DFT results

r²SCAN run on CoGa2 intermetallic (space group P4/mmm), single uranium impurity atom finished: solution energy of U at the solubility limit = 1.89 eV